Calculated properties

formula & symmetry & theory & atomic volume [Å3/atom] \\
\hline
ZrAuAl2 & P4/mmm & r²SCAN & 17.4 \\
Pt5Cu2Sn & Pbam & r²SCAN & 15.0 \\